Si at the Σ7 (321)[-111] symmetric tilt grain boundary in bcc W (substituting for W, 5.32 solute atoms per nm²) was studied in PBEsol with spin–orbit coupling + Landauer transport (remark: the same calculation in r2SCAN missed its lab check on pure metals' clean boundaries; the solute changed the boundary's structure; may not be converged), where its specific resistance added to the clean boundary's equals 0.48 fΩ m², its specific resistance equals 1.76 fΩ m², its mean electron reflection probability equals 57.8 % and its Landauer conductance per area equals 0.3278 ×10¹⁵ S/m².